Computed values

According to DFT (r2SCAN), Ca in an interstitial position in alpha-quartz silica (in the lowest form on its migration path) (remark: not checked against measurements) has a relaxation volume (charge +2, Fermi level at the valence band top) of 14.5 Å³ and a relaxation volume (charge +2, Fermi level at the conduction band bottom) of 44.3 Å³. At the rev-vdW-DF2//r²SCAN+rVV10 level, N$_{2}$H$_{4}$/Si(111):CH$_{3}$, with each top-layer Si bonded to a single CH$_{3}$ (coverage 0.87 per nm², intact) (remark: not checked against measurements) shows an adsorption energy (negative if bound) of -0.19 eV. At the r²SCAN+rVV10 level, the surface of monoclinic P21/c Hf$_{0.5}$Zr$_{0.5}$O$_{2}$ cut parallel to the (110) plane (with water at a chemical potential of -1.5 eV from a free molecule's energy at 0 K, lowest termination found) (remark: this method missed its lab check) shows a surface energy of 1.56 J/m². At the HSE06 on r²SCAN+rVV10 geometries level, a 2D Ga$_{2}$Se$_{3}$ monolayer of the α-In$_{2}$Se$_{3}$ structure type (at +2% biaxial strain, uniform polarization reversal at fixed lattice) (remark: not checked against measurements; not at this method's own saddle) shows a switching barrier of 9.28 meV per 5-atom cell. According to DFT (r2SCAN), an O atom (neighbours Ga at 1.81 Å (which has 4 O), Zn at 2.04 Å (4 O), Zn at 2.14 Å (4 O), In at 2.15 Å (6 O); 2.49 Å from the defect) at interstitial H (charge -1; as H on metal; nearest metals Zn at 1.7 Å, Zn at 1.7 Å, Ga at 2.5 Å, Zn at 3.0 Å and Ga at 3.2 Å) in amorphous In-Ga-Zn oxide (In:Ga:Zn = 1:1:2) (remark: not checked against measurements; a learned potential made the glass; usually not the lowest form at this charge; without the cell's charged background, about 0.2 eV higher per unit of positive charge; with the core hole its sign may differ) has an initial-state O 1s binding-energy shift (relative to its element's mean in the defect-free film) of -0.16 eV and an initial-state O 1s binding-energy shift (relative to the same atom without the defect) of -0.54 eV. According to r²SCAN+rVV10, SiMe3F adsorbed on bare Rh(111) (coverage 1.01 per nm², intact) has a net Bader charge on the adsorbate of -0.03 e and a work function change on adsorption of -0.96 eV. At the DD-PBE0 level, interstitial H in amorphous In-Zn oxide (In:Zn = 1:5) (remark: a learned potential made the glass; leaves out levels buried in the valence band) shows a standard deviation over sites of the filled Kohn-Sham level of H (charge -1) of 0.22 eV. At the one-shot HSE06 on r²SCAN+rVV10 orbitals and geometries level, a freestanding (110)-oriented monoclinic HfO$_{2}$ (P21/c) thin film with a thickness of 8 cation layers (with 1 × (O replaced by NH) on each face per 38 Å² cell) (remark: not checked against measurements; sensitive to the arrangement of H; the k-mesh can miss a band edge) shows an electron affinity (from the bulk band edge, mean of both faces) of 0.89 eV. At the HSE06 on r²SCAN+rVV10 geometries level, a freestanding (001)-oriented monoclinic ZrO$_{2}$ (P21/c) thin film with a thickness of 4 cation layers (with 2 × (O replaced by 2 F) on each face per 27 Å² cell) (remark: this method missed its lab check; the k-mesh can miss a band edge) shows an ionisation energy (from the bulk band edge, mean of both faces) of 10.19 eV. At the r²SCAN-D4/SMD//B3LYP-D4 with no outer waters level, the reaction [Zn(OH)(H$_{2}$O)$_{5}$]⁺ (octahedral, singlet) → [Zn(OH)(H$_{2}$O)$_{4}$]⁺ (trigonal bipyramidal, singlet) in water (balanced by liquid water) (remark: not checked against measurements) shows a standard Gibbs energy change at 25 °C of 0.1 kJ/mol. According to PBEsol ΔSCF on r²SCAN+rVV10 geometries, a C atom (bonded to 2 H and 2 C) of intact adsorbed CpH on pristine RuAl(110) (coverage 1.00 per nm²) (remark: its lab check passed, but had no case like this) has a core-level C 1s binding energy (from the Fermi level, calibrated to one measured line) of 284.41 eV. At the r²SCAN+rVV10//rev-vdW-DF2 level, cyclo[CH2CH2CHCHCH] adsorbed on Al/Rh-terminated RhAl(110) (remark: the same calculation in rev-vdW-DF2 missed its lab check) shows a formation energy (against CH4(g) and H2(g)) of 4.75 eV. At the DFT (r2SCAN) level, an O atom (neighbours Ga at 1.90 Å (which has 3 O), Zn at 1.97 Å (5 O), Ga at 2.02 Å (4 O), In at 2.19 Å (6 O); 3.03 Å from the defect) at an O vacancy (charge +1; the missing O was bonded to 2 In and 1 Ga; nearest metals Ga at 1.8 Å, In at 2.0 Å, In at 2.5 Å, Ga at 3.5 Å and In at 3.5 Å) in amorphous InGaZnO4 (cooled at 270 K/ps) (remark: a learned potential made the glass; this form is never the stable one in HSE06) shows a net s spin on the atom (in its PAW sphere) of 0.005 electrons and a net p spin on the atom (in its PAW sphere) of 0.043 electrons. According to DFT (r2SCAN), interstitial H near the interface of nitrided SiO2 on 4H-SiC(11-20) (3.8 Å into the 4H-SiC from interface 2, bonded to 1 C + 1 Si at charge +1, bonded to 3 Si at charge -1) (remark: one site in one model; a metastable level in HSE06; the same calculation in HSE06 missed its lab check) has a transition level above valence band of 4H-SiC (+1/0) of 1.99 eV and a transition level above valence band of 4H-SiC (0/-1) of 0.80 eV. At the r²SCAN + a Boltzmann size-effect model level, NiAs-type CuSn (P63/mmc) ((10-11) top surface, current in that plane and perpendicular to [-12-10], single crystal with fully diffuse surfaces) (remark: not checked against measurements; its bulk resistivity comes from a calculation that missed its lab check) shows a thin-film resistivity at 295 K (5 nm thick) of 15.5 μΩ cm, a thin-film resistivity at 295 K (10 nm thick) of 10.9 μΩ cm and a thin-film resistivity at 295 K (20 nm thick) of 8.53 μΩ cm. At the rev-vdW-DF2//r²SCAN+rVV10 level, the reaction N-H* + HfI4 → N-HfI3* + HI on a-Si$_{3}$N$_{4}$ with 4.3 NH$_{2}$/nm² and 4.3 NH/nm² (1.16 nm² cell) (remark: r2SCAN+rVV10 missed its lab check on barriers; its edge-sharing tetrahedra may be unusually reactive; one patch of a glass that a learned potential made; the slab has a lower form) shows a transition-state energy (relative to the separated reactants) of -1.11 eV.